K2CaSnBr6 [R3], 119Sn Mössbauer parameters
functional: r2SCAN+rVV10
Sn Mössbauer isomer shift with respect to CaSnO3 or SnO2: 4.26 mm/s
quadrupole splitting ΔE_Q of Sn: -0.06 mm/s
electric field gradient (EFG) V_zz at tin nuclei: 0.76 ×10²¹ V/m²
η_Q(Sn): 0.00

Sn3As4 [C2/m]
functional: r2SCAN+rVV10
ħω_p: 4.51 eV
√⟨v_F²⟩: 8.13 ×10⁵ m/s
bulk resistivity × electron mean free path: 21.1 ×10⁻¹⁶ Ω m²
lowest Drude plasma frequency: 2.05 eV
largest principal plasma frequency: 5.80 eV
ρλ product along the best axis: 12.9 ×10⁻¹⁶ Ω m²

Cs2KEuF6 [P-1]
functional: r2SCAN
formation energy per atom: -3.38 eV atom⁻¹

Cs4Pb3Cl10 [I4/mmm]
functional: r2SCAN+rVV10 shifted to the HSE06 gap
long-wavelength refractive index: 1.87
optical dielectric constant: 3.48
refractive index n (λ = 589 nm): 1.95
long-wavelength birefringence: 0.019
Δn(589 nm): 0.039
Abbe value: 12

Na3CrZr2S6 [C2/m]
functional: r2SCAN
volume per atom: 19.7 Å³/atom

MgAl2Si6O16 [P1]
functional: r2SCAN
energy above the ground-state hull: 57 meV/atom
energy of cohesion: 6.33 eV atom⁻¹
crystallographic density D_x: 2.42 g/cc

ScCuP2 [P4/nmm]
functional: r2SCAN
volume per atom: 15.0 Å³/atom

La8RuIn3 [P63mc]
functional: r2SCAN
n(In 5s) per atom summed over filled states: 1.2
indium 5s band centre (filled states only, Fermi level at zero): -5.33 eV
n(In 5p) per atom summed over filled states: 2.2
indium 5p band centre (filled states only, Fermi level at zero): -1.30 eV